Relaxed structures from a DFT study of interstitial H near the interface of nitrided SiO2 on 4H-SiC(11-20)

They can include metastable forms and reference structures, such as a clean host or a free molecule. Learned potentials proposed many of the starting structures, and made any amorphous part.

A periodic cell (C136H9N24O120Si214, net moment 1 μB), relaxed in HSE06:
503
Lattice="10.6618 10.0772 0 -10.6618 10.0772 0 0.2082 1.0451 27.3764" pbc="T T T"
Si -8.03 10.246 0.615
Si 2.632 10.246 0.616
C -7.94 12.207 0.58
C 2.722 12.207 0.581
Si 0.949 2.882 0.655
Si -0.71 5.387 0.695
Si -4.463 7.815 0.728
Si 6.198 7.815 0.729
C -4.36 9.689 0.717
C 6.301 9.689 0.719
Si -2.65 10.481 0.741
Si 8.012 10.481 0.742
Si 0.949 12.959 0.655
Si -0.71 15.464 0.695
Si 4.59 5.282 0.799
Si 0.939 7.842 0.788
Si -4.4 12.929 0.802
Si 6.262 12.929 0.803
Si 4.59 15.36 0.798
Si 0.938 17.919 0.787
N -4.451 4.602 0.917
N 0.874 4.642 0.87
N -6.032 7.033 0.925
N 4.629 7.033 0.927
N -0.646 7.134 0.917
N -9.656 9.603 0.869
N 1.006 9.603 0.87
N -2.816 12.227 0.929
N 7.846 12.227 0.931
N -4.452 14.679 0.917
N 0.873 14.719 0.869
N -0.647 17.212 0.917
C 0.038 2.127 2.145
C -1.728 4.666 2.134
C -7.043 9.656 2.139
C 3.619 9.656 2.14
C 0.038 12.204 2.144
C -1.729 14.744 2.134
Si 0.075 0.237 2.184
Si -1.753 2.776 2.19
C 3.58 4.639 2.235
Si -3.497 5.282 2.212
Si 1.817 5.271 2.217
C -3.453 7.169 2.164
C 1.878 7.151 2.232
C 7.208 7.169 2.165
Si -7.013 7.75 2.22
Si 3.649 7.75 2.222
Si -1.679 7.797 2.193
C -1.699 9.699 2.166
C 8.962 9.699 2.167
Si -5.287 10.339 2.213
Si 0.075 10.314 2.184
Si 5.375 10.339 2.214
Si -7.082 12.819 2.215
Si 3.58 12.819 2.215
Si -1.753 12.853 2.189
C 3.58 14.716 2.234
Si 1.817 15.349 2.215
Si -3.498 15.359 2.212
C 1.878 17.229 2.231
Si -1.679 17.874 2.193
C -5.319 12.221 2.26
C 5.343 12.221 2.261
Si 0.916 2.75 3.731
Si -0.84 5.281 3.733
Si -4.361 7.796 3.739
Si 6.3 7.796 3.741
C -9.724 9.685 3.748
C -4.375 9.689 3.736
C 0.938 9.685 3.749
C 6.286 9.689 3.738
Si -7.944 10.293 3.718
Si -2.594 10.324 3.74
Si 2.718 10.294 3.719
Si 8.068 10.324 3.742
C -7.972 12.192 3.735
C 2.69 12.193 3.736
Si 0.916 12.828 3.729
Si -0.841 15.359 3.732
C 0.933 4.643 3.758
C -4.377 4.659 3.768
Si 4.494 5.273 3.772
C -6.141 7.173 3.774
C -0.829 7.182 3.758
C 4.52 7.173 3.777
Si 0.959 7.792 3.762
C -2.601 12.227 3.759
C 8.062 12.226 3.76
Si -4.392 12.843 3.772
Si 6.27 12.843 3.773
C -4.378 14.736 3.769
C 0.933 14.72 3.756
Si 4.495 15.35 3.77
C -0.829 17.259 3.758
Si 0.959 17.869 3.761
Si 0.059 0.237 5.288
C 0.048 2.131 5.28
Si -1.724 2.76 5.295
C -1.723 4.649 5.278
C 3.602 4.638 5.297
Si -3.496 5.282 5.295
Si 1.826 5.27 5.291
C -3.483 7.176 5.279
C 1.843 7.169 5.293
C 7.177 7.176 5.282
Si -7.039 7.794 5.294
Si -1.711 7.799 5.29
Si 3.62 7.796 5.297
C -7.047 9.683 5.267
C -1.717 9.688 5.281
C 3.613 9.685 5.27
C 8.945 9.687 5.282
Si -5.269 10.315 5.276
Si 0.059 10.317 5.286
Si 5.393 10.315 5.277
C -5.283 12.209 5.293
C 0.048 12.21 5.279
C 5.379 12.21 5.294
Si -7.065 12.825 5.279
Si -1.725 12.838 5.293
Si 3.598 12.827 5.279
C -1.724 14.727 5.277
C 3.604 14.716 5.294
Si 1.828 15.35 5.287
Si -3.498 15.36 5.296
C 1.845 17.245 5.29
Si -1.712 17.876 5.291
Si 0.939 2.751 6.82
C -4.387 4.648 6.827
C 0.942 4.643 6.827
Si -0.83 5.278 6.819
Si 4.495 5.276 6.83
C -6.153 7.169 6.827
C -0.822 7.174 6.822
C 4.504 7.173 6.833
Si -4.379 7.797 6.812
Si 0.951 7.798 6.821
Si 6.28 7.798 6.815
C -9.713 9.677 6.825
C -4.384 9.685 6.812
C 0.946 9.689 6.827
C 6.276 9.687 6.815
Si -7.939 10.311 6.814
Si -2.609 10.32 6.817
Si 2.721 10.319 6.815
Si 8.053 10.318 6.819
C -7.947 12.205 6.82
C -2.616 12.215 6.828
C 2.714 12.212 6.822
C 8.045 12.212 6.83
Si -4.393 12.837 6.824
Si 0.939 12.839 6.814
Si 6.27 12.837 6.824
C -4.39 14.726 6.829
C 0.942 14.725 6.822
Si -0.832 15.357 6.816
Si 4.499 15.352 6.824
C -0.824 17.25 6.822
Si 0.953 17.869 6.82
C 0.044 2.107 8.345
C -3.485 7.173 8.342
C 7.171 7.173 8.345
Si -5.274 10.315 8.346
Si 5.388 10.323 8.347
C 0.047 12.225 8.35
C 1.844 17.246 8.349
Si -1.723 2.753 8.365
C -1.723 4.645 8.356
C 3.603 4.645 8.364
Si -3.494 5.281 8.355
Si 1.83 5.277 8.36
C 1.84 7.177 8.357
Si -7.042 7.79 8.359
Si -1.712 7.799 8.351
Si 3.615 7.803 8.365
C -7.047 9.675 8.351
C -1.716 9.69 8.353
C 3.61 9.694 8.358
C 8.942 9.679 8.355
Si 0.052 10.34 8.358
C -5.281 12.21 8.351
C 5.38 12.216 8.354
Si -7.057 12.826 8.36
Si -1.728 12.84 8.363
Si 3.605 12.841 8.361
C -1.725 14.726 8.354
C 3.608 14.727 8.358
Si -3.499 15.357 8.358
Si 1.832 15.355 8.355
Si -1.715 17.87 8.352
Si 0.055 20.378 8.363
C 0.911 4.602 9.848
Si 0.931 2.699 9.893
C -4.384 4.655 9.891
Si -0.837 5.275 9.893
Si 4.498 5.282 9.892
C -6.145 7.175 9.897
C -0.812 7.175 9.882
C 4.51 7.184 9.902
Si -4.369 7.797 9.875
Si 6.289 7.802 9.877
Si 0.942 7.859 9.854
C -9.714 9.673 9.915
C -4.378 9.682 9.872
C 0.94 9.733 9.902
C 6.281 9.692 9.875
Si -7.933 10.294 9.896
Si -2.604 10.32 9.891
Si 2.727 10.338 9.899
Si 8.059 10.316 9.893
C -7.94 12.178 9.889
C -2.618 12.214 9.901
C 2.713 12.227 9.906
C 8.044 12.21 9.904
Si -4.397 12.835 9.885
Si 0.931 12.838 9.895
Si 6.271 12.846 9.882
C -4.391 14.726 9.891
C 0.938 14.723 9.889
Si -0.839 15.351 9.892
Si 4.503 15.358 9.889
C -0.82 17.244 9.881
Si 0.958 17.864 9.882
C 0.027 2.098 11.435
C -1.733 4.639 11.437
Si 1.83 4.581 11.431
C 3.67 4.619 11.428
Si -3.506 5.286 11.429
C -3.474 7.182 11.403
C 7.179 7.179 11.403
C 1.859 7.459 11.405
Si -7.025 7.792 11.44
Si -1.689 7.804 11.414
Si 3.671 7.868 11.44
C -7.045 9.685 11.447
C -1.717 9.696 11.432
C 3.633 9.747 11.447
C 8.938 9.68 11.433
Si -5.254 10.31 11.405
Si 5.414 10.349 11.405
C -5.268 12.2 11.412
C 0.04 12.22 11.432
C 5.39 12.242 11.413
Si -7.07 12.788 11.45
Si 3.597 12.851 11.448
C -1.741 14.719 11.435
C 3.622 14.738 11.425
Si 1.835 15.345 11.418
Si -3.514 15.361 11.427
C 1.855 17.248 11.402
Si -1.697 17.869 11.413
Si -1.742 2.738 11.455
H 1.83 6.377 11.477
Si 0.054 10.33 11.47
Si -1.745 12.827 11.452
Si 0.052 20.365 11.47
Si -0.818 5.283 12.948
C -0.757 7.176 12.94
C -4.359 9.686 12.944
C 6.298 9.696 12.941
Si -0.819 15.361 12.943
C -0.769 17.243 12.939
Si 0.88 2.662 13.016
C 0.897 4.569 13.018
Si 4.482 5.289 12.981
C -6.099 7.169 13.003
C 4.557 7.178 12.996
Si -4.333 7.794 12.96
Si 6.325 7.799 12.957
Si 0.984 7.864 12.989
Si -7.95 10.315 13
Si -2.586 10.302 12.999
Si 8.076 10.295 13
Si 2.711 10.362 12.996
C -7.992 12.189 13.049
C -2.643 12.206 13.027
C 2.666 12.238 13.029
C 8.02 12.202 13.031
Si -4.414 12.842 12.962
Si 0.887 12.808 13
Si 6.255 12.853 12.968
C -4.397 14.735 13.003
C 0.93 14.706 12.96
C 6.271 14.741 13.007
Si 4.485 15.367 12.983
Si 1 17.858 12.956
C 0.945 9.729 13.092
C 0.952 19.741 13.073
N 2.017 7.106 14.191
N -5.438 12.214 14.238
N 5.222 12.221 14.236
N 2.022 17.179 14.216
N -0.104 1.967 14.327
N 3.484 4.623 14.284
N -3.325 7.138 14.252
N -1.645 9.585 14.333
N 9.007 9.564 14.334
N -0.094 12.106 14.317
N 3.492 14.707 14.295
N -3.337 17.213 14.251
Si 1.881 5.374 14.384
Si -1.718 7.822 14.415
Si -5.311 10.452 14.357
Si 5.35 10.461 14.356
Si 1.883 15.449 14.39
Si -3.422 15.458 14.446
Si -1.726 17.884 14.412
Si -1.67 2.761 14.526
C -1.66 4.67 14.535
Si -3.413 5.384 14.452
Si -7.066 7.812 14.466
Si 3.588 7.826 14.454
C -7.002 9.672 14.472
C 3.652 9.693 14.464
Si -7.017 12.944 14.456
Si -1.677 12.856 14.52
Si 3.646 12.959 14.456
C -1.667 14.752 14.53
Si -0.071 10.362 14.568
Si -0.07 20.382 14.565
H -7.514 10.032 15.373
H 3.145 10.044 15.371
O -4.318 10.123 15.578
O 6.34 10.125 15.577
O 0.925 5.182 15.71
O -1.013 7.12 15.724
O 0.917 15.238 15.704
O -1.019 17.188 15.724
O -4.199 4.95 15.795
H -2.257 12.359 15.786
H 8.4 12.359 15.793
O -4.204 15.021 15.79
Si -0.676 5.513 15.898
O -6.492 7.311 15.899
O 4.156 7.327 15.891
Si -0.681 15.583 15.897
O -7.507 12.607 15.988
O 3.152 12.609 15.984
O 0.43 9.93 16.086
O 0.434 19.961 16.085
O 4.15 4.687 17.108
O 4.156 14.761 17.111
Si -4.288 10.018 17.159
Si 6.376 10.017 17.158
Si -4.932 15.134 17.208
Si 5.735 15.133 17.213
O -1.111 5.082 17.394
Si -6.039 7.593 17.42
Si 4.617 7.598 17.412
Si -7.328 13.406 17.403
Si 3.336 13.404 17.402
O -1.112 15.152 17.395
O -5.548 9.119 17.605
O 5.112 9.122 17.602
O -2.918 9.336 17.605
O 7.744 9.332 17.603
O 5.821 6.572 17.744
Si 0.523 9.985 17.72
Si 0.524 20.046 17.717
O -4.835 6.568 17.76
O -4.271 11.49 17.77
O 6.398 11.488 17.77
O 0.408 1.441 18.124
O 1.9 3.576 18.073
O 0.403 11.528 18.143
O 1.905 13.655 18.075
O -4.26 14.083 18.225
O 6.406 14.078 18.227
O -8.726 9.417 18.28
O 1.935 9.425 18.274
O 3.411 7.336 18.45
O -6.445 12.598 18.502
O 4.22 12.591 18.497
O 3.415 17.408 18.457
O -0.605 9.168 18.56
O -0.605 19.24 18.566
Si -4.838 12.655 18.703
Si 5.826 12.651 18.702
Si 0.941 2.668 19.007
Si -0.79 5.031 18.974
Si -2.152 9.294 19.016
Si 8.509 9.293 19.016
Si 0.946 12.755 19.017
Si -0.79 15.114 18.975
O 0.437 6.034 19.324
Si -7.924 8.495 19.345
Si 2.735 8.499 19.34
O 0.433 16.123 19.32
O -0.355 3.539 19.412
O -0.346 13.628 19.424
O -2.77 8.034 19.809
O -2.775 18.113 19.811
O -2.045 5.503 19.889
O -2.411 10.6 19.947
O 8.251 10.6 19.945
O -2.047 15.584 19.888
O -6.722 9.294 20.064
O 3.936 9.297 20.063
O -4.357 12.427 20.21
O 6.301 12.423 20.21
O -8.873 12.264 20.291
O 1.799 12.272 20.296
O 1.785 7.894 20.503
O 1.788 17.971 20.51
Si 0.659 6.776 20.748
Si 0.656 16.857 20.748
Si -2.229 6.865 20.767
Si -2.231 16.944 20.768
Si -3.468 11.302 20.959
Si 7.193 11.3 20.958
O -0.762 7.392 21.233
O -0.764 17.473 21.235
O -4.534 10.173 21.448
O 6.129 10.169 21.446
Si -6.111 9.785 21.47
Si 4.551 9.783 21.469
O -6.938 11.116 21.818
O 3.728 11.115 21.822
Si -8.323 11.922 21.754
Si 2.345 11.924 21.758
O 1.03 5.706 21.909
O 1.025 15.781 21.905
O -3.197 6.62 22.026
O -3.198 16.698 22.028
O -2.623 12.058 22.117
O 8.039 12.057 22.115
O -6.352 8.602 22.543
O 4.309 8.599 22.54
O -9.492 11.061 22.483
O 1.174 11.064 22.484
O -8.001 13.241 22.639
O 2.668 13.242 22.644
O -0.988 4.121 22.664
O -0.989 14.198 22.666
Si -2.347 3.284 23.044
Si -2.348 13.361 23.046
O -3.667 14.306 22.952
O 6.997 14.307 22.952
Si 0.178 5.155 23.175
Si 0.177 15.233 23.175
Si -3.821 5.808 23.294
Si -3.823 15.885 23.295
O -5.355 6.324 23.554
O 5.306 6.323 23.556
Si -5.723 7.897 23.846
Si 4.938 7.897 23.846
O -0.475 6.366 23.993
O -0.476 16.444 23.992
O -4.271 8.539 24.073
O 6.39 8.539 24.074
Si -9.643 10.853 24.078
Si 1.019 10.855 24.079
Si 2.322 3.394 24.203
O 1.207 4.541 24.247
Si 2.323 13.473 24.206
O 1.207 14.62 24.245
O -0.529 10.737 24.448
O -8.763 9.596 24.537
O 1.897 9.598 24.539
O 10.133 10.735 24.451
O -2.097 12.861 24.57
O 8.567 12.86 24.569
O -2.967 5.996 24.666
O -2.968 16.073 24.667
O -9.01 12.141 24.825
O 1.651 12.143 24.827
O -3.102 10.522 25.031
O 7.56 10.522 25.031
Si -1.562 6.665 25.127
O -6.663 8.236 25.132
O 3.997 8.237 25.131
O -1.777 8.262 25.062
O -7.063 13.827 25.109
O 3.599 13.828 25.111
Si -1.563 16.742 25.127
O -1.778 18.339 25.062
Si -3.231 8.935 25.213
Si 7.429 8.935 25.214
Si -1.775 11.416 25.203
Si 8.887 11.415 25.203
Si -7.819 9.18 25.778
Si 2.842 9.181 25.779
O -1.125 6.132 26.592
O -3.754 8.405 26.638
O 6.906 8.405 26.639
O -7.277 10.493 26.627
O 3.386 10.494 26.628
Si -6.619 14.071 26.639
Si 4.044 14.072 26.64
O -1.125 16.21 26.592
H 0.419 3.619 26.795
O 1.887 8.376 26.807
O -1.503 11.409 26.789
O 9.158 11.41 26.789
H 0.419 13.696 26.794
O 1.886 18.453 26.805
O 4.114 5.619 26.867
O -5.069 13.552 26.85
O 5.593 13.551 26.851
O 4.115 15.696 26.867
H -4.69 11.079 27.203
H 5.971 11.079 27.205

A periodic cell (C136H9N24O120Si214, charge -1), relaxed in HSE06:
503
Lattice="10.6618 10.0772 0 -10.6618 10.0772 0 0.2082 1.0451 27.3764" pbc="T T T"
Si -8.029 10.245 0.617
Si 2.633 10.246 0.619
C -7.94 12.207 0.58
C 2.722 12.207 0.582
Si 0.948 2.881 0.657
Si -0.711 5.386 0.697
Si -4.463 7.814 0.731
Si 6.198 7.815 0.73
C -4.36 9.688 0.718
C 6.301 9.689 0.719
Si -2.65 10.48 0.743
Si 8.011 10.481 0.745
Si 0.949 12.958 0.658
Si -0.71 15.464 0.696
Si 4.59 5.282 0.799
Si 0.938 7.842 0.788
Si -4.4 12.928 0.803
Si 6.262 12.929 0.805
Si 4.591 15.359 0.801
Si 0.939 17.919 0.789
N -4.451 4.602 0.917
N 0.874 4.642 0.865
N -6.033 7.033 0.925
N 4.629 7.033 0.925
N -0.647 7.134 0.915
N -9.656 9.603 0.869
N 1.006 9.604 0.869
N -2.816 12.227 0.928
N 7.846 12.227 0.93
N -4.451 14.679 0.915
N 0.874 14.719 0.869
N -0.647 17.212 0.916
C 0.038 2.126 2.144
C -1.728 4.666 2.135
C -7.043 9.656 2.139
C 3.619 9.656 2.14
C 0.038 12.203 2.145
C -1.728 14.743 2.132
Si 0.075 0.237 2.186
Si -1.753 2.776 2.193
C 3.58 4.639 2.232
Si -3.498 5.281 2.215
Si 1.816 5.271 2.216
C -3.453 7.169 2.164
C 1.878 7.151 2.23
C 7.209 7.169 2.164
Si -7.012 7.749 2.223
Si 3.649 7.749 2.223
Si -1.678 7.796 2.195
C -1.699 9.699 2.166
C 8.963 9.699 2.167
Si -5.287 10.338 2.215
Si 0.075 10.314 2.187
Si 5.375 10.339 2.217
Si -7.082 12.819 2.217
Si 3.58 12.819 2.219
Si -1.753 12.852 2.19
C 3.581 14.716 2.235
Si 1.818 15.348 2.218
Si -3.498 15.359 2.213
C 1.878 17.228 2.231
Si -1.679 17.874 2.195
C -5.319 12.22 2.259
C 5.343 12.22 2.262
Si 0.915 2.75 3.733
Si -0.841 5.281 3.739
Si -4.361 7.795 3.744
Si 6.3 7.796 3.743
C -9.724 9.684 3.748
C -4.375 9.689 3.737
C 0.938 9.685 3.749
C 6.287 9.689 3.738
Si -7.944 10.294 3.721
Si -2.594 10.323 3.743
Si 2.718 10.293 3.722
Si 8.068 10.325 3.745
C -7.972 12.192 3.735
C 2.69 12.192 3.737
Si 0.916 12.827 3.733
Si -0.84 15.359 3.734
C 0.934 4.643 3.752
C -4.377 4.659 3.77
Si 4.494 5.272 3.773
C -6.142 7.173 3.776
C -0.829 7.182 3.757
C 4.52 7.173 3.775
Si 0.959 7.791 3.764
C -2.601 12.226 3.758
C 8.062 12.227 3.761
Si -4.392 12.842 3.773
Si 6.271 12.843 3.776
C -4.377 14.736 3.767
C 0.934 14.72 3.756
Si 4.496 15.349 3.775
C -0.829 17.259 3.757
Si 0.959 17.869 3.763
Si 0.059 0.238 5.29
C 0.048 2.13 5.279
Si -1.724 2.762 5.301
C 3.604 4.639 5.293
C -1.721 4.651 5.282
Si -3.495 5.281 5.302
Si 1.825 5.271 5.289
C -3.484 7.175 5.28
C 1.844 7.169 5.291
C 7.178 7.176 5.279
Si -7.041 7.794 5.298
Si -1.71 7.797 5.294
Si 3.62 7.794 5.298
C -7.048 9.684 5.268
C -1.718 9.688 5.28
C 3.614 9.684 5.269
C 8.945 9.687 5.282
Si -5.269 10.315 5.279
Si 0.059 10.314 5.291
Si 5.393 10.315 5.281
C -5.284 12.209 5.292
C 0.047 12.208 5.28
C 5.38 12.21 5.295
Si -7.065 12.826 5.283
Si -1.725 12.838 5.295
Si 3.599 12.826 5.284
C -1.723 14.727 5.275
C 3.604 14.715 5.296
Si 1.828 15.348 5.292
Si -3.496 15.359 5.296
C 1.844 17.244 5.29
Si -1.711 17.877 5.292
Si 0.937 2.755 6.822
C -4.385 4.649 6.832
C 0.942 4.643 6.813
Si -0.833 5.277 6.84
Si 4.5 5.275 6.829
C -6.156 7.17 6.829
C -0.824 7.175 6.82
C 4.507 7.172 6.829
Si -4.381 7.796 6.818
Si 0.951 7.791 6.827
Si 6.28 7.798 6.816
C -9.715 9.68 6.826
C -4.385 9.686 6.812
C 0.947 9.684 6.828
C 6.278 9.686 6.814
Si -7.941 10.315 6.818
Si -2.61 10.322 6.819
Si 2.72 10.314 6.819
Si 8.055 10.322 6.824
C -7.948 12.207 6.821
C -2.617 12.215 6.826
C 2.714 12.208 6.822
C 8.048 12.215 6.834
Si -4.394 12.838 6.826
Si 0.939 12.832 6.82
Si 6.273 12.839 6.83
C -4.386 14.726 6.824
C 0.94 14.72 6.823
Si -0.832 15.355 6.818
Si 4.501 15.351 6.831
C -0.824 17.248 6.82
Si 0.951 17.871 6.823
C 0.047 2.118 8.35
Si 1.837 5.262 8.349
C -3.491 7.175 8.343
C 1.843 7.165 8.35
C 7.173 7.172 8.342
Si -5.275 10.318 8.348
Si 5.386 10.319 8.349
C 1.841 17.246 8.349
Si -1.72 2.773 8.376
C 3.616 4.644 8.352
C -1.708 4.656 8.382
Si -3.477 5.278 8.368
Si -7.045 7.795 8.363
Si -1.717 7.803 8.351
Si 3.613 7.794 8.366
C -7.051 9.683 8.354
C -1.721 9.695 8.351
C 3.61 9.686 8.356
C 8.944 9.678 8.354
Si 0.056 10.317 8.37
C -5.282 12.211 8.351
C 0.049 12.211 8.354
C 5.378 12.212 8.353
Si -7.059 12.834 8.366
Si -1.728 12.834 8.365
Si 3.604 12.835 8.364
C -1.725 14.723 8.353
C 3.603 14.723 8.357
Si -3.502 15.357 8.36
Si 1.83 15.352 8.357
Si -1.715 17.87 8.353
Si 0.055 20.389 8.368
C 0.971 4.589 9.837
Si 0.939 2.737 9.887
C -4.397 4.65 9.887
Si 4.482 5.277 9.903
C -6.15 7.174 9.896
C -0.829 7.196 9.867
C 4.514 7.177 9.896
Si -4.372 7.796 9.88
Si 0.956 7.797 9.888
Si 6.285 7.797 9.877
C -9.713 9.678 9.916
C -4.384 9.687 9.874
C 0.949 9.691 9.915
C 6.279 9.685 9.874
Si -7.936 10.31 9.904
Si -2.608 10.32 9.893
Si 2.724 10.317 9.904
Si 8.056 10.315 9.892
C -7.944 12.197 9.906
C -2.623 12.214 9.901
C 2.712 12.213 9.906
C 8.04 12.201 9.9
Si -4.4 12.841 9.886
Si 0.932 12.829 9.896
Si 6.27 12.84 9.885
C -4.395 14.728 9.891
C 0.937 14.718 9.888
Si -0.839 15.35 9.892
Si 4.5 15.355 9.889
C -0.82 17.244 9.88
Si 0.957 17.869 9.884
Si -0.777 5.297 9.99
C 0.042 2.122 11.43
C -1.791 4.596 11.439
C 3.588 4.665 11.425
Si -3.518 5.273 11.429
Si 1.723 5.287 11.42
H 0.066 5.88 11.413
C -3.484 7.177 11.404
C 1.87 7.198 11.405
C 7.181 7.179 11.401
Si -7.027 7.793 11.44
Si -1.693 7.803 11.418
Si 3.637 7.803 11.44
C -7.047 9.687 11.445
C -1.724 9.699 11.432
C 3.619 9.703 11.445
C 8.941 9.686 11.432
Si -5.264 10.324 11.405
Si 5.402 10.326 11.405
C -5.286 12.225 11.411
C 0.04 12.206 11.428
C 5.383 12.226 11.413
Si 3.595 12.841 11.447
Si -7.079 12.856 11.447
C -1.74 14.716 11.432
C 3.618 14.733 11.424
Si 1.834 15.342 11.417
Si -3.515 15.36 11.426
C 1.853 17.247 11.401
Si -1.696 17.874 11.412
Si -1.752 2.735 11.455
Si 0.056 10.307 11.469
Si -1.744 12.822 11.45
Si 0.056 20.385 11.468
Si -0.762 5.309 12.853
C -4.366 9.692 12.941
C 6.297 9.689 12.941
Si -0.819 15.358 12.939
C -0.768 17.243 12.937
Si 0.895 2.708 13.008
C 0.952 4.573 13.018
Si 4.465 5.285 12.969
C -6.106 7.169 13.004
C -0.78 7.202 12.964
C 4.56 7.171 13.002
Si -4.337 7.793 12.959
Si 0.999 7.792 12.959
Si 6.321 7.794 12.957
Si -7.952 10.333 12.988
Si -2.59 10.302 12.999
Si 2.708 10.338 12.989
Si 8.073 10.296 13.001
C -7.991 12.209 13.026
C -2.646 12.207 13.024
C 2.664 12.223 13.025
C 8.017 12.193 13.033
Si -4.416 12.848 12.961
Si 0.888 12.797 12.993
Si 6.254 12.848 12.967
C -4.401 14.737 12.999
C 0.928 14.7 12.958
C 6.258 14.737 13.009
Si 4.482 15.364 12.986
Si 0.999 17.863 12.953
C 0.953 9.685 13.071
C 0.953 19.748 13.068
N 2.022 7.1 14.22
N -5.438 12.217 14.237
N 5.218 12.215 14.237
N -3.332 17.211 14.249
N 2.016 17.178 14.215
N -0.093 1.987 14.309
N 3.506 4.626 14.305
N -3.339 7.144 14.259
N -1.657 9.596 14.343
N 9.012 9.567 14.332
N -0.091 12.087 14.305
N 3.485 14.7 14.294
Si -3.396 5.381 14.439
Si 1.885 5.36 14.402
Si -1.728 7.826 14.425
Si -5.316 10.457 14.353
Si 5.345 10.455 14.353
Si -7.017 12.954 14.448
Si 3.642 12.951 14.449
Si 1.88 15.447 14.385
Si -3.423 15.457 14.44
Si -1.723 17.887 14.409
Si -1.662 2.785 14.513
C -1.647 4.68 14.506
Si -7.074 7.819 14.461
Si 3.588 7.817 14.458
C -7.01 9.683 14.464
C 3.651 9.685 14.463
Si -1.672 12.845 14.512
C -1.665 14.746 14.526
Si -0.068 10.337 14.55
Si -0.068 20.402 14.552
H -7.521 10.042 15.366
H 3.141 10.04 15.367
O -4.331 10.121 15.581
O 6.333 10.119 15.578
O 0.925 5.185 15.731
O -1.029 7.122 15.738
O 0.916 15.235 15.703
O -1.019 17.186 15.722
O -4.191 4.948 15.787
H -2.246 12.355 15.784
H 8.422 12.362 15.78
O -4.193 15.021 15.794
Si -0.683 5.509 15.878
O -6.506 7.324 15.901
O 4.176 7.333 15.896
Si -0.682 15.581 15.889
O -7.506 12.603 15.983
O 3.149 12.605 15.983
O 0.436 9.924 16.078
O 0.432 19.98 16.08
O 4.156 4.684 17.115
O 4.162 14.76 17.105
Si -4.289 10.014 17.158
Si 6.38 10.017 17.156
Si -4.926 15.132 17.207
Si 5.743 15.133 17.199
O -1.117 5.077 17.386
Si -6.04 7.592 17.418
Si 4.628 7.597 17.416
Si -7.325 13.401 17.395
Si 3.341 13.404 17.394
O -1.111 15.151 17.392
O -5.547 9.117 17.617
O 5.126 9.119 17.622
O -2.918 9.332 17.602
O 7.753 9.336 17.598
Si 0.526 9.982 17.708
Si 0.525 20.051 17.708
O -4.836 6.567 17.753
O 5.828 6.566 17.755
O -4.263 11.483 17.778
O 6.405 11.487 17.774
O 0.408 1.441 18.134
O 1.908 3.573 18.075
O 0.414 11.526 18.138
O 1.913 13.659 18.076
O -4.255 14.078 18.225
O 6.407 14.082 18.225
O -8.726 9.416 18.272
O 1.934 9.419 18.271
O 3.422 7.336 18.458
O -6.442 12.591 18.496
O 4.223 12.591 18.492
O 3.419 17.407 18.464
O -0.603 9.174 18.559
O -0.599 19.241 18.565
Si -4.837 12.652 18.699
Si 5.829 12.654 18.696
Si 0.944 2.672 19.007
Si -0.79 5.033 18.959
Si -2.15 9.295 19.011
Si 8.515 9.294 19.011
Si 0.953 12.754 19.011
Si -0.786 15.111 18.969
O 0.436 6.038 19.318
Si -7.925 8.498 19.34
Si 2.735 8.498 19.337
O 0.436 16.122 19.319
O -0.348 3.546 19.414
O -0.34 13.627 19.422
O -2.767 8.037 19.81
O -2.769 18.112 19.807
O -2.042 5.503 19.886
O -2.411 10.6 19.946
O 8.254 10.598 19.947
O -2.041 15.581 19.889
O -6.731 9.304 20.066
O 3.926 9.308 20.066
O -4.361 12.427 20.21
O 6.303 12.426 20.207
O -8.87 12.266 20.293
O 1.803 12.273 20.295
O 1.786 7.893 20.503
O 1.787 17.974 20.508
Si 0.658 6.775 20.742
Si 0.658 16.858 20.745
Si -2.227 6.863 20.761
Si -2.228 16.944 20.763
Si -3.47 11.302 20.955
Si 7.193 11.301 20.953
O -0.761 7.391 21.234
O -0.762 17.472 21.235
O -4.535 10.174 21.448
O 6.128 10.171 21.444
Si -6.113 9.787 21.47
Si 4.55 9.787 21.468
O -6.937 11.117 21.829
O 3.73 11.12 21.833
Si -8.322 11.924 21.756
Si 2.346 11.928 21.758
O 1.029 5.704 21.906
O 1.027 15.783 21.904
O -3.195 6.62 22.023
O -3.196 16.699 22.024
O -2.623 12.059 22.114
O 8.038 12.057 22.114
O -6.352 8.601 22.54
O 4.312 8.601 22.538
O -9.492 11.063 22.485
O 1.174 11.068 22.484
O -8 13.243 22.642
O 2.667 13.247 22.644
O -0.989 4.121 22.664
O -0.988 14.199 22.665
Si -2.348 3.284 23.042
Si -2.347 13.362 23.043
O -3.665 14.309 22.95
O 6.996 14.307 22.95
Si 0.177 5.157 23.172
Si 0.178 15.236 23.173
Si -3.82 5.809 23.29
Si -3.82 15.888 23.292
O -5.354 6.324 23.552
O 5.308 6.325 23.553
Si -5.724 7.897 23.844
Si 4.939 7.899 23.844
O -0.475 6.367 23.991
O -0.475 16.447 23.99
O -4.272 8.539 24.073
O 6.392 8.54 24.072
Si -9.643 10.855 24.08
Si 1.02 10.858 24.078
Si 2.322 3.396 24.205
O 1.206 4.543 24.245
Si 2.323 13.477 24.207
O 1.208 14.624 24.245
O -0.529 10.738 24.448
O -8.764 9.597 24.538
O 1.9 9.602 24.537
O 10.132 10.737 24.45
O -2.096 12.861 24.567
O 8.565 12.861 24.567
O -2.967 5.997 24.663
O -2.965 16.075 24.663
O -9.012 12.143 24.826
O 1.649 12.148 24.826
O -3.102 10.522 25.026
O 7.559 10.523 25.027
Si -1.562 6.665 25.127
O -6.666 8.236 25.129
O 3.998 8.239 25.129
O -1.778 8.262 25.06
O -7.064 13.829 25.11
O 3.599 13.83 25.112
Si -1.561 16.744 25.127
O -1.777 18.341 25.061
Si -3.232 8.935 25.213
Si 7.43 8.936 25.214
Si -1.775 11.416 25.203
Si 8.886 11.417 25.204
Si -7.82 9.181 25.779
Si 2.843 9.183 25.779
O -1.126 6.133 26.591
O -3.756 8.407 26.638
O 6.906 8.407 26.638
O -7.277 10.494 26.626
O 3.386 10.496 26.627
Si -6.619 14.072 26.641
Si 4.043 14.072 26.644
O -1.122 16.211 26.59
H 0.42 3.618 26.794
O 1.885 8.378 26.803
O -1.505 11.409 26.787
O 9.156 11.41 26.788
O -5.069 13.552 26.849
H 0.421 13.697 26.796
O 1.885 18.453 26.805
O 4.116 5.62 26.865
O 5.593 13.552 26.852
O 4.116 15.697 26.868
H -4.691 11.079 27.204
H 5.97 11.08 27.206
